Computed values

Crystal, Space group, Case, Theory, Remark, Result
germylsodium (NaGeH₃), "P2₁/m, monoclinic", -, DFT-r2SCAN, -, largest normal-mode wavenumber at the simulation cell's Brillouin-zone center 1824 cm⁻¹
Ni₂Co₂Mn, "C2/m, monoclinic", -, DFT-HSE06, doubtful, largest normal-mode wavenumber at the simulation cell's Brillouin-zone center 265.9 cm⁻¹
V₂RbCsN₄, "F4̄3m, cubic", -, DFT-r2SCAN, -, largest normal-mode wavenumber at the simulation cell's Brillouin-zone center 1061 cm⁻¹
HgTeS2, C2/m, -, rVV10, -, largest normal-mode wavenumber at the simulation cell's Brillouin-zone center 319.1 cm⁻¹
InGaAl2P3As, Cm, -, DFT-PBEsol, -, largest normal-mode wavenumber at the simulation cell's Brillouin-zone center 416.9 cm⁻¹; enthalpy of mixing ΔH_mix from the Fmm2 end members In₂Al₂P₃As and Ga₂Al₂P₃As -1.378 meV/atom
AuCaSb, "Amm2, orthorhombic", -, PET-OMAD-S (machine-learned potential), -, largest normal-mode wavenumber at the simulation cell's Brillouin-zone center 197.2 cm⁻¹
Hg₃CdSe₂STe, "Cm, monoclinic", -, DFT-r2SCAN, -, largest normal-mode wavenumber at the simulation cell's Brillouin-zone center 243.7 cm⁻¹; enthalpy of mixing ΔH_mix from the R3m end members CdHg₃Se₃Te and CdHg₃S₃Te 1.969 meV/atom
Cs2Al2SeS3, Pm, -, DFT-r2SCAN, -, largest normal-mode wavenumber at the simulation cell's Brillouin-zone center 513.4 cm⁻¹; enthalpy of mixing ΔH_mix from the Ama2 end members CsAlS₂ and CsAlSe₂ -4.087 meV/atom
MgLiRbO₂, "C2/m, monoclinic", -, DFT-r2SCAN, -, largest normal-mode wavenumber at the simulation cell's Brillouin-zone center 611.2 cm⁻¹
MgZnHfTiN4, P2/m, -, DFT-HSE06, -, largest normal-mode wavenumber at the simulation cell's Brillouin-zone center 712.4 cm⁻¹
Ga2Al2P3As, Fmm2, -, DFT-r2SCAN, -, largest normal-mode wavenumber at the simulation cell's Brillouin-zone center 436.4 cm⁻¹
InAlY₂O₆, "Cm, monoclinic", -, DFT-r2SCAN, -, largest normal-mode wavenumber at the simulation cell's Brillouin-zone center 729.8 cm⁻¹; enthalpy of mixing ΔH_mix from the P63cm end members YInO₃ and YAlO₃ -4.663 meV/atom
tantalum pentoxide (Ta₂O₅), "Pmmn, orthorhombic", biaxially strained by +4.5% in the (001) plane, r²SCAN+D3(BJ), -, largest normal-mode wavenumber at the simulation cell's Brillouin-zone center 841.9 cm⁻¹; energy difference ΔE with respect to the unstrained lattice 87.75 meV/atom; mean biaxial stress (tension positive) 20.89 GPa
In₂NiAg₃, "Pm, monoclinic", -, SevenNet-0 (machine-learned potential), -, largest normal-mode wavenumber at the simulation cell's Brillouin-zone center 175.8 cm⁻¹
SnLaSiSb, "Pmmm, orthorhombic", -, DFT-PBEsol, -, largest normal-mode wavenumber at the simulation cell's Brillouin-zone center 191.4 cm⁻¹
scandium arsenate (ScAsO₄), "I4₁/a, tetragonal", -, DFT-HSE06, -, largest normal-mode wavenumber at the simulation cell's Brillouin-zone center 837.7 cm⁻¹
InCuMgTeS₂, "Cm, monoclinic", -, DFT-r2SCAN, -, largest normal-mode wavenumber at the simulation cell's Brillouin-zone center 335.6 cm⁻¹; enthalpy of mixing ΔH_mix from the Cm end members MgCuInTe₃ and MgCuInS₃ 20.22 meV/atom
CdAt2, P42/nmc, -, r²SCAN+D3(BJ), -, largest normal-mode wavenumber at the simulation cell's Brillouin-zone center 153.9 cm⁻¹
AlLaS₂, "Pm, monoclinic", -, DFT-PBEsol, -, largest normal-mode wavenumber at the simulation cell's Brillouin-zone center 395.4 cm⁻¹
Sn₂Pb₂Se₂TeS, "Cm, monoclinic", -, DFT (LDA), -, largest normal-mode wavenumber at the simulation cell's Brillouin-zone center 173.8 cm⁻¹
CoHf₂, "I4/mcm, tetragonal", -, CHGNet 0.3.0 (machine-learned potential), -, largest normal-mode wavenumber at the simulation cell's Brillouin-zone center 117.2 cm⁻¹
Pt₂Co₅Mn, "I4/mmm, tetragonal", -, DFT-HSE06, doubtful, largest normal-mode wavenumber at the simulation cell's Brillouin-zone center 273.7 cm⁻¹; enthalpy of mixing ΔH_mix from the Pm3̄m end members Co₃Pt and Mn₃Pt -75.98 meV/atom
L12 PtFe3, Pm-3m, -, PET-OMat-S (machine-learned potential), -, largest normal-mode wavenumber at the simulation cell's Brillouin-zone center 274.4 cm⁻¹
Mg₃CaSi₂, "Pn3̄m, cubic", -, DFT-r2SCAN, -, largest normal-mode wavenumber at the simulation cell's Brillouin-zone center 336.8 cm⁻¹; enthalpy of mixing ΔH_mix from the Fm3̄m end members Mg₂Si and Ca₂Si 77.69 meV/atom